{"compound": "ScPdAs", "space_group": "F-43m", "method": "HSE06 hybrid DFT", "computed direct gap E_g^dir [eV]": 1.12}
{"compound": "MgCuAs", "space_group": "Pnma", "method": "HSE06 hybrid DFT", "computed direct gap E_g^dir [eV]": 0.65}
{"compound": "CsBrCl4", "space_group": "I4/mcm", "method": "HSE06 hybrid DFT", "computed direct gap E_g^dir [eV]": 3.46}
{"compound": "AlSi3C3N", "space_group": "C2221", "method": "HSE06 hybrid DFT", "computed direct gap E_g^dir [eV]": 2.36}